With r2SCAN+rVV10, we obtain for the Nb₂Se₃(101̄)/Ta₂O₅(111) interface (remark: this method failed a lab check: work of separation) a work of separation of 0.49 J/m².
Calculations on a film of c-BN(100) on LaSeF(101̄0) with r2SCAN+rVV10 with HSE06 band edges yield a valence offset (film less substrate) of -2.34 eV and a conduction offset (film less substrate) of 1.01 eV.
Calculations on a film of trigonal SiO₂(011̄1) on RbH(110) with r2SCAN+rVV10 with HSE06 band edges yield a valence offset (film less substrate) of -5.33 eV and a conduction offset (film less substrate) of -1.37 eV.
Calculations on Hg0.5625Mg0.4375Te/CdTe on CdTe(110) with HSE06+SOC yield an electron barrier from the first layer into the second of 0.296 eV, a hole barrier from the first layer into the second of 0.009 eV, a calculated first layer's gap of 0.961 eV and a calculated second layer's gap of 1.266 eV.
Calculations on the PtCoO₂(0001)/CoAl₂O₄(111) interface with r2SCAN+rVV10 (remark: this method failed a lab check: work of separation) yield a work of separation of 2.08 J/m².
With r2SCAN+rVV10, we obtain for the LaRh₂(100)/NbGa₃(001) interface a work of separation of 3.74 J/m², a shortest distance across of 2.49 Å and a contact potential of -0.76 eV.
With r2SCAN+rVV10, we obtain for the MnSb(101̄0)/Pb₂ZrTiO₆(100) [perovskite (110)] interface a shortest distance across of 1.91 Å and an interface dipole of 2.27 eV.
Calculations on a film of ErH₂ on AlN(0001̄) with r²SCAN yield an interface energy of 1.75 J/m².
With r2SCAN+rVV10, we obtain for Sn(100) on NaCl(110) (rock salt structure) (remark: this method failed a lab check: a work of adhesion's change between two substrates) a work of separation of 0.31 J/m², a work of adhesion (at most twice the metal's surface energy) of 0.31 J/m² and a contact angle of 118 degrees.
Calculations on amorphous SiO₂/largely crystalline HfO₂ with a mixed oxide layer of 50% Li and 50% Lu with r2SCAN with HSE06's opening (remark: a learned potential made the glass) yield a calculated slab gap of 4.875 eV.
With r2SCAN with hybrid band edges, we obtain for the a-SiO₁.₄₅N₀.₃₆/4H-SiC heterojunction (remark: a learned potential made the glass) a hole barrier of 1.76 eV.
With r2SCAN with HSE06 band edges, we obtain for a film of CaAg on GaAs(001) (remark: this method failed its lab check) an electron barrier of 0.30 eV and a hole barrier of 0.93 eV.